Computed values

Q: What does HSE give for a Mn-on-Ti substitution (MnTi) in D022 TiAl3 [I4/mmm] (substitution level 1/9)?
A: The DOS within ~0.4 eV of EF is 0.339 states/eV per atom, the spin polarization ratio near the Fermi energy is -3.92 % and the largest local magnetic moment (spin contribution) is 3.606 Bohr magnetons.

Q: What does r²SCAN+rVV10 give for tetragonal CaIrFeGe2 [I-4m2]?
A: The DOS within ~0.4 eV of EF is 0.549 states/eV per atom, the spin polarization ratio near the Fermi energy is -12.95 % and the largest local magnetic moment (spin contribution) is 2.805 Bohr magnetons.